| Formula | Method | Remark | Refractive index n at λ = 1550 nm |
|---|---|---|---|
| GeSbSe glass (atomic ratio Ge:Sb:Se = 29:37:34) | r2SCAN with HSE06's shift | a learned potential made the glass | 4.579 |
| GeSiSbSe glass (atomic ratio Ge:Si:Sb:Se = 48:5:9:38) | r2SCAN with HSE06's shift | a learned potential made the glass | 4.048 |